Compound & Space group & Theory & Electrons per atom (filled shells, Ba 5p) & Band centre from the Fermi level (filled shells, Ba 5p) [eV] & Electrons per atom (filled shells, Gd 5d) & Band centre from the Fermi level (filled shells, Gd 5d) [eV] & Electrons per atom (filled shells, Gd 4f) & Band centre from the Fermi level (filled shells, Gd 4f) [eV] \\
\hline
tetragonal Mn2Gd2BaO7 & P42/mnm & r2SCAN+U & 5.9 & -12.11 & 1.2 & -4.30 & 7.1 & -4.32 \\